| Compound | Space group | System | Functional | Remark | ΔE_sub [eV] |
|---|---|---|---|---|---|
| trigonal Zn2Ni3Hf | P-3m1, trigonal | substitutional In impurity at the Zn site (In_Zn) (next to 3 Hf, 8 Ni and 3 Zn), 1 in 12 | r2SCAN+rVV10 | doubtful | 0.3 |
| trigonal Pb6SSe2Te3 | P3m1, trigonal | substitutional I impurity at the Se site (I_Se) (site 2 of 2), 1 in 8 | PET-MAD-S 1.6 (machine-learned potential) | - | 0.3 |
| monoclinic AlIn4P3As2 | Cm, monoclinic | substitutional Si impurity at the As site (Si_As), 1 in 6 | r²SCAN | doubtful | 2.0 |
| Pt2In3 | P-3m1 | Zn substituting for In (11-fold site), 1 in 18 | r²SCAN | - | 0.3 |
| cubic SnY3C | Pm-3m, cubic | substitutional In impurity at the Sn site (In_Sn), 1 in 8 | optPBE-vdW | - | 0.4 |
| trigonal Pt2SrSi | P3212, trigonal | substitutional La impurity at the Sr site (La_Sr), 1 in 9 | PBEsol | - | -0.6 |
| tetragonal Ga4BAs5 | I-4, tetragonal | substitutional Ge impurity at the As site (Ge_As) (next to 4 Ga), 1 in 15 | HSE06 | doubtful: it includes the strain energy of another functional's geometry | 1.8 |
| cesium zinc hydride (Cs3ZnH5) | No. 140 | B-for-Zn substitution, substituted fraction x = 1/4 | LDA | doubtful: it includes the strain energy of another functional's geometry | 0.6 |
| AgNCO | R-3 | As substituting for N, 1 in 12 | PBEsol+D3(BJ) | doubtful: it includes the strain energy of another functional's geometry | 2.5 |
| L12 Pd3Fe | Pm-3m, cubic | substitutional Mn impurity at the Fe site (Mn_Fe), 1 in 8 | r²SCAN | doubtful: it includes the strain energy of another functional's geometry | -1.0 |
| tetragonal AlIr2Ti | I4/mmm, tetragonal | substitutional Ag impurity at the Ir site (Ag_Ir), 1 in 16 | HSE06 | - | 3.0 |
| K2HgGeI6 | R3 | Bi substituting for Hg, 1 in 4 | r²SCAN | - | 0.5 |
| cubic indium pyrosilicate (In2Si2O7) | Fd-3m, cubic | substitutional Cr impurity at the Si site (Cr_Si), 1 in 8 | PBEsol | - | 3.1 |
| triclinic Ni5Nb3Sb5 | P1, triclinic | substitutional Mo impurity at the Nb site (Mo_Nb) (site 1 of 2), 1 in 6 | PET-OMat-S (machine-learned potential) | - | 1.2 |
| tetragonal AlZnCu2Se4 | I-42m, tetragonal | substitutional Si impurity at the Al site (Si_Al), 1 in 4 | HSE06 | - | 0.6 |
| Na3InP2 | P21/c | Sn substituting for In (site 1 of 2), 1 in 8 | PET-OMAD-S (machine-learned potential) | - | 0.3 |